Simulation summary

Task: estimate the r²SCAN result for HgCu<sub>2</sub>SiSeS<sub>2</sub>Te in Cm (remark: doubtful).
Answer: harmonic average of the effective mass of holes over crystal directions 0.786 m_0

Q: What does SOGGA11 give for HfVTiTaS<sub>8</sub> in P2/m?
A: The D(E) averaged from about 0.4 eV below to about 0.4 eV above E<sub>F</sub> is 0.398 states/eV per atom, the spin polarization around the Fermi energy is 35.38 % and the largest local spin magnetic moment μ<sub>spin</sub> is 1.311 μB.

Q: What does LDA give for C<sub>7</sub>H<sub>6</sub>P<sub>2</sub> in P2<sub>1</sub> (remark: doubtful)?
A: The m<sub>e</sub>* is 3.09 m_0.

Q: What does HSE give for CuS<sub>2</sub>O<sub>7</sub> in P-1?
A: The computed band-gap energy is 4.0 eV.